DFT results

compound	space group	theory	result
NiPt4Cu3	I4/mmm	r²SCAN	atomic volume 13.4 Å³ per atom
Fe2Ge3	Pcca	r²SCAN	energy above the convex hull 144 meV per atom; cohesive energy 4.09 eV/atom; density 7.82 g cm⁻³
NaLiCaI4	Imma	r²SCAN+rVV10	iodine 5p occupation number per atom 5.7; occupied I 5p band centre relative to the VBM -1.21 eV
TaFe2Pd	P4/mmm	r²SCAN	ε1 at 633 nm 20; imaginary permittivity ε″ at 633 nm 33
La2GaAs	Cmcm	r²SCAN+rVV10	electric field gradient (EFG) Vzz at gallium nuclei -4.36 ×10²¹ V/m²; Ga-site field-gradient asymmetry parameter 0.41; absolute value of the nuclear quadrupole coupling constant of gallium 18.0 MHz; frequency of the uppermost Ga NQR line 9.27 MHz; electric field gradient (EFG) Vzz at arsenic nuclei -1.14 ×10²¹ V/m²; As-site field-gradient asymmetry parameter 0.40
Cs4GaCl5	I4	r²SCAN+rVV10	ab-plane hole mass 34 m₀; effective mass of holes in the c direction 1.1 m₀
Cs2NaLi3Sb2	Pm	r²SCAN+rVV10	electric field gradient (EFG) Vzz at sodium nuclei 2.16 ×10²¹ V/m²; Na-site field-gradient asymmetry parameter 0.04; absolute value of the nuclear quadrupole coupling constant of sodium 5.43 MHz; frequency of the uppermost Na NQR line 2.72 MHz
YAu4In	Cmmm	r²SCAN	electric field gradient (EFG) Vzz at yttrium nuclei -3.67 ×10²¹ V/m²; Y-site field-gradient asymmetry parameter 0.06; electric field gradient (EFG) Vzz at indium nuclei 3.47 ×10²¹ V/m²; In-site field-gradient asymmetry parameter 0.87; absolute value of the nuclear quadrupole coupling constant of indium 64.8 MHz; frequency of the uppermost In NQR line 10.1 MHz
Sc3Ru2Ge3	Cmcm	r²SCAN	average atomic basin volume of scandium from Bader analysis 11.7 Å³; average atomic basin volume of ruthenium from Bader analysis 21.6 Å³; average atomic basin volume of germanium from Bader analysis 21.0 Å³
SrNiTeO6	P312	r²SCAN+U	C11 241 GPa; C12 98.6 GPa; C13 61.9 GPa; C33 135 GPa; C44 45.7 GPa; C15 -18.2 GPa
Cd2Fe3O8	C2	r²SCAN+U	magnetic moment per atom 0.15 μ_B/atom
Y2Ni2Ag	P4/mbm	r²SCAN	CIE L* 82; a* value -1; colour coordinate b* 4; CIE 1976 a,b chroma 4